First-principles data

[r2SCAN meta-GGA] S2 Sn1 (space group Fd-3m, No. 227), Au replacing Sn, 25% Au: lattice constant a = 10.35 Å, mean distance from the doped site to its 6 nearest neighbours = 2.506 Å, change in volume per atom = -2.445 %
[N12] Co1 Fe4 Ni1 Pd2 (space group P4/mmm, No. 123), neutral N in an interstitial position, 32-atom cell, from the pure elements (remark: doubtful: it includes the strain energy of another functional's geometry): defect formation energy = -0.41 eV
[DFT (PBEsol)] ordered In0.75Al0.25As (space group P3m1, No. 156): volume = 26.8 Å³ per atom
[r²SCAN+rVV10] C54 TiGe2 (remark: doubtful: it includes the strain energy of another functional's geometry): energy of formation = -0.42 eV per atom